First-principles data

| Formula | Symmetry | lab value | Functional | Result |
|---|---|---|---|---|
| La₆FeSn₂ intermetallic | Fm-3m | - | r2SCAN | Fermi-level DOS projected onto La 5d orbitals (per eV per La atom) 0.74; Fermi-level DOS projected onto La 4f orbitals (per eV per La atom) 0.080; Fermi-level DOS projected onto Fe 3d orbitals (per eV per Fe atom) 0.20; Fermi-level DOS projected onto Sn 5s orbitals (per eV per Sn atom) 0.002; Fermi-level DOS projected onto Sn 5p orbitals (per eV per Sn atom) 0.11 |
| Na3Tl3VCl8 | R-3m | - | r²SCAN+U+rVV10 | ΔE_hull 41 meV atom⁻¹; D_calc 4.16 g cm⁻³; formation enthalpy with spin-orbit coupling -1.554 eV/atom |
| Gd2S3-type Sc₂O₃ | - | Sc2O3 (cubic, Ia-3): formation enthalpy -1908.3 kJ/mol (298 K) | r2SCAN | formation energy from the elements -3.7 eV/atom |
| MnScWO6 | P42nm | - | r²SCAN+U | Mn-site Vzz -8.64 ×10²¹ V/m²; EFG asymmetry parameter η at the Mn site 0.24; magnitude of the Mn quadrupole coupling constant 68.9 MHz; highest-frequency Mn NQR line 20.4 MHz; Sc-site Vzz -1.43 ×10²¹ V/m²; EFG asymmetry parameter η at the Sc site 0.14 |
| BaLa₂CuS₅ (barium lanthanum copper sulfide) | I4/mcm | - | HSE06 | size of the largest magnetic moment inside any copper atomic sphere 0.31 Bohr magnetons; size of the largest magnetic moment inside any sulfur atomic sphere 0.10 Bohr magnetons |
| EuAg | Pnma | - | r2SCAN | intensity reflection coefficient at 450 nm 52 %; intensity reflection coefficient at 550 nm 57 %; intensity reflection coefficient at 633 nm 62 %; intensity reflection coefficient at 650 nm 62 % |
| Cu₂CrF₆ (copper chromium fluoride) | Pnnm | - | HSE06 | size of the largest magnetic moment inside any chromium atomic sphere 2.45 Bohr magnetons; size of the largest magnetic moment inside any copper atomic sphere 0.44 Bohr magnetons |
| C₁₀H₁₂Br₈MnN₆ | P-1 | - | r²SCAN+rVV10 | magnetic moment per atom 0.0 μB/atom |